DFT results

hybrid DFT (HSE06) gives Ca_{Hf}-Al_{Hf} in monoclinic HfO2 (P21/c, No. 14) a metastable (2-/3-) defect level above the top of the valence band of 1.80 eV and a metastable (2-/3-) defect level below the bottom of the conduction band of 3.89 eV.